First-principles data

According to RPBE//r2SCAN+rVV10, the removal of one surface atom as SiF(g) on H-terminated Si(100)-(2×1), one H per dimer atom, after substituting F for 0.8 H per nm² (1.18 nm² supercell) (remark: not checked against measurements; an upper bound) has an E_removal (easiest site found, any ligands from the surface) of 5.33 eV.
At the HSE06//r2SCAN+rVV10 level, the removal of one surface atom as AlF3(g) on (0001)-oriented α-Al2O3 with 15.3 HF/nm² adsorbed on a previously adsorbate-free surface (1.37 nm² supercell) (remark: not checked against measurements; a rebuilt layer, which a real surface needn't reach; an upper bound) shows an E_removal (easiest site found, any ligands from the surface) of 4.71 eV.
At the rev-vdW-DF2//r2SCAN+rVV10 level, the removal of one surface atom as InCl(g) on initially bare InP(110), after adsorbing 2.0 HCl per nm² (1.47 nm² cell) (remark: not checked against measurements; an upper bound) shows an E_removal (easiest site found, any ligands from the surface) of 2.33 eV.
At the rev-vdW-DF2//r2SCAN+rVV10 level, the removal of one surface atom as H2O(g) on OH-terminated MgO(111) (initial bridging hydroxyl density 13.1 nm⁻²) with HF adsorbed at a coverage of 4.4 nm⁻² (0.92 nm² supercell) (remark: not checked against measurements; a rebuilt layer, which a real surface needn't reach; an upper bound) shows an E_removal (easiest site found, any ligands from the surface) of 0.81 eV.
At the HSE06//r2SCAN+rVV10 level, the removal of one surface atom as InF3(g) on HF adsorbed at 4.5 nm⁻² on hydroxylated bixbyite In2O3(111) bearing 3.4 bridge-bonded OH per nm² (1.78 nm² supercell) (remark: not checked against measurements; a rebuilt layer, which a real surface needn't reach; an upper bound) shows an E_removal (easiest site found, any ligands from the surface) of 4.83 eV.
According to HSE06//r2SCAN+rVV10, the removal of one surface atom as HfF4(g) on hydroxylated monoclinic HfO2(001), with 7.6 bridging OH per nm², after adsorbing 3.8 HF per nm² (1.05 nm² cell) (remark: not checked against measurements; an upper bound) has an E_removal (easiest site found, any ligands from the surface) of 5.17 eV.
At the RPBE//r2SCAN+rVV10 level, the removal of one surface atom as NH3(g) on AlN(10-10), with one OH on each top Al and one H on each top N, after adsorbing 8.6 HCl per nm² (0.93 nm² supercell) (remark: not checked against measurements; a rebuilt layer, which a real surface needn't reach; an upper bound; the starting surface has a lower form) shows an E_removal (easiest site found, any ligands from the surface) of 1.39 eV.
At the HSE06//r2SCAN+rVV10 level, the removal of one surface atom as LaBr3(g) on rearranged form of hydroxylated hexagonal La2O3(0001), with OH, after replacing 10.0 OH per nm² by Br (1.20 nm² cell) (remark: not checked against measurements; a rebuilt layer, which a real surface needn't reach; an upper bound) shows an E_removal (easiest site found, any ligands from the surface) of 3.06 eV.